DFT results

Crystal	Case	Method	Remark	E_ads of the molecule (negative = bound) [eV]
Mo (110), bare	MoF6 adsorbed on a full inhibitor layer of bis(dimethylamino)dimethylsilane (bound by SiMe2(NMe2)2 → SiC6H17N2* + ½ H2; 2.0 per nm²), less one molecule per cell,, 1.54 nm² cell	r2SCAN+rVV10	not checked against measurements	-5.05
bare Ru(10-10)	RuO4 adsorbed, 0.92 nm² cell	optB88-vdW//r2SCAN+rVV10	not checked against measurements; a bond of the adsorbed molecule is much longer than in the gas; its electronic state is in doubt; r2SCAN+rVV10's magnetism here may be an artefact	-7.11
bare W(110)	HfCl4 adsorbed on a full inhibitor layer of 1-octanethiol (bound by OctSH → C8H17S* + ½ H2; 6.1 per nm²), less one molecule per cell,, 1.48 nm² cell	r2SCAN+rVV10	not checked against measurements	-0.34
Cu (111), bare	tris(tert-butoxy)(hydroxy)silane adsorbed on a full inhibitor layer of butanethiol (bound by BuSH → C4H9S* + ½ H2; 6.1 per nm²), 1.48 nm² cell	rev-vdW-DF2//r2SCAN+rVV10	not checked against measurements	-0.52
methylated a-SiO2 slab modeling SiOCH, bearing 2.8 Si-CH3 groups and 1.4 OH groups per nm²	(1,3-cyclohexadiene)(methylcyclopentadienyl)iridium adsorbed on a full inhibitor layer of (dimethylamino)trimethylsilane (bound by SiMe3(NMe2) + H* → SiC3H9* + C2H7N; 0.7 per nm²), 1.45 nm² cell	ωB97M-V//r2SCAN+rVV10	not checked against measurements; one patch of a glass that a learned potential made; the slab may have a lower form	-0.76
product state of O-H* + Ru(C6H6)(chd) → O-Ru(C6H6)(chd·H)* on a-TiO2 at 4.1 OH nm⁻²	H2 adsorbed, 1.46 nm² cell	optB88-vdW//r2SCAN+rVV10	not checked against measurements; one patch of a glass that a learned potential made	-0.13
amorphous WO3 with 4.1 OH per nm² (a model of tungsten's native oxide)	MoO2Cl2 adsorbed on a full inhibitor layer of trimethoxy(propyl)silane (bound by Si(nPr)(OMe)3 + H* → SiC5H13O2* + CH4O; 2.0 per nm²), less one molecule per cell,, 1.46 nm² cell	rev-vdW-DF2//r2SCAN+rVV10	not checked against measurements; one patch of a glass that a learned potential made	-0.73
non-crystalline HfO2 (OH coverage 6.7 nm⁻²) carrying the Ru(chd)(CO)2* fragment of Ru(chd)(CO)3 → Ru(chd)(CO)2* + CO	H2 adsorbed, 1.19 nm² cell	optB88-vdW//r2SCAN+rVV10	not checked against measurements; one patch of a glass that a learned potential made	-0.12
bare TiN(100)	MoCl5 adsorbed on a full inhibitor layer of 1,3-diisopropylimidazol-2-ylidene (bound by IiPr → C9H15N2* + ½ H2; 1.7 per nm²), 1.78 nm² cell	r2SCAN+rVV10	not checked against measurements; its electronic state is in doubt	-4.45
amorphous Al2O3 surface with an OH density of 7.2 nm⁻²	MoO2Cl2 adsorbed on a full inhibitor layer of pinacolborane (bound by HBpin + H* → BC6H12O2* + H2; 2.7 per nm²), 1.11 nm² cell	ωB97M-V//r2SCAN+rVV10	not checked against measurements; one patch of a glass that a learned potential made; the slab has a lower form	-0.67
NH2/NH-terminated amorphous Si3N4 (4.3 NH2/nm², 4.3 NH/nm²)	(cyclopentadienyl)tris(dimethylamido)hafnium adsorbed on a full inhibitor layer of octylphosphonic acid (bound by OctPO3H2 + NH2* → PC8H18O3* + NH3; 4.3 per nm²), 1.16 nm² cell	optB88-vdW//r2SCAN+rVV10	not checked against measurements; one patch of a glass that a learned potential made; the slab has a lower form	-0.89
hydroxylated hexagonal La2O3(0001) (10.0 OH/nm²)	MoF6 adsorbed, 1.20 nm² cell	optB88-vdW//r2SCAN+rVV10	not checked against measurements; includes a surface proton's move; the slab has a lower form; the surface has many forms, and lower ones may exist	-3.29